First-principles data

1. tetragonal thallium gallium telluride (TlGaTe$_2$) in I4/mcm: r2SCAN B$_0$ 25 GPa
2. trigonal Bi2 Li2 Th1 in P$\bar{3}$m1: PBEsol B$_0$ 39 GPa
3. rhombohedral Cu1 Ge1 P1 S1 in R3m: PBEsol B$_0$ 88 GPa
4. rhombohedral Al1 Cr2 O6 Y1 in R3: HSEsol B$_0$ 220 GPa
5. rhombohedral Sc8 Se3 Si4 Te1 in R$\bar{3}$m: PBEsol B$_0$ 80 GPa
6. cubic Cu6 Lu1 N8 in Fm$\bar{3}$m, on the lattice of LuCu6O8: r2SCAN B$_0$ 135 GPa
7. Cs2Te5 in C2/m: PBEsol B$_0$ 19 GPa
8. orthorhombic Sc4 Se3 Ti1 in Cmmm: PET-OMat-S (machine-learned potential) (remark: not the ground state) B$_0$ 72 GPa
9. Fe2Al3 in P-3m1: r2SCAN (remark: not the ground state; doubtful) B$_0$ 113 GPa
10. tetragonal Au1 F1 Sr1 Te1 in P4/nmm: PBEsol+D3 (remark: doubtful: the cell is unstable against strain in DFT) B$_0$ 66 GPa
11. tetragonal Al1 Cr1 Mn1 in I4mm: MACE-MPA-0 (machine-learned potential) B$_0$ 150 GPa
12. monoclinic Ge2 In1 O7 Sc1 in C2/m, C2 order with 67% unlike pairs: MACE-MPA-0 (machine-learned potential) B$_0$ 129 GPa
13. monoclinic Hf5 N2 Zr1 in C2: SevenNet-0 (machine-learned potential) B$_0$ 160 GPa
14. tetragonal Cd1 S4 Si1 Tl2 in I$\bar{4}$2m: PBEsol B$_0$ 35 GPa
15. cubic As1 Fe3 in Pm$\bar{3}$m: SOGGA B$_0$ 74 GPa
16. HfTa4Fe in C2/m: SevenNet-0 (machine-learned potential) (remark: doubtful: it relaxed to a cell whose proportions differ from the given one's by over 8%) B$_0$ 168 GPa
17. tetragonal Cr1 Fe3 Zr4 in P4/mmm: PET-OMat-S (machine-learned potential) B$_0$ 139 GPa
18. trigonal Sn1 Sr2 Te3 in P$\bar{3}$m1, on the lattice of Ca2SnTe3: HSE06 B$_0$ 55 GPa
19. Li2CaMgBr6 in R3, on the lattice of Li2CaMgCl6: SevenNet-l3i5 (machine-learned potential) B$_0$ 55 GPa
20. TiCoSi in F-43m: PBEsol B$_0$ 174 GPa
21. cubic Co1 Ga1 Ru1 V1 in F$\bar{4}$3m: MACE-MPA-0 (machine-learned potential) B$_0$ 212 GPa
22. tetragonal Mg1 Se4 Y2 in I$\bar{4}$: PET-OMat-S+D3(BJ) (machine-learned potential) B$_0$ 22 GPa
23. hexagonal Ge1 S1 Se1 in P6$_3$mc: rev-vdW-DF2 B$_0$ 37 GPa
24. cubic molybdenum dioxide (MoO$_2$) in Pa$\bar{3}$, on the lattice of RuO2: r2SCAN B$_0$ 415 GPa
25. Mn3PO7 in R3m: SevenNet-0 (machine-learned potential) B$_0$ 99 GPa
26. tetragonal Ge1 Ti2 in I4/mcm: PET-OMat-S (machine-learned potential) B$_0$ 129 GPa
27. SrCu4Ge3 in P4/mmm: PBEsol B$_0$ 94 GPa
28. Mo3Nb in Cmcm: PET-OMat-S (machine-learned potential) B$_0$ 231 GPa
29. RuPt4NiSi4 in Amm2, on the lattice of RuPt4NiGe4: PBEsol B$_0$ 150 GPa
30. ZrZnPbAl in Pmmm: PET-OMat-S (machine-learned potential) B$_0$ 78 GPa
31. orthorhombic Ge2 Si2 Ti1 V1 in F222: PET-OMat-S (machine-learned potential) B$_0$ 140 GPa
32. ScInTa2O8 in P2: SevenNet-l3i5 (machine-learned potential) B$_0$ 167 GPa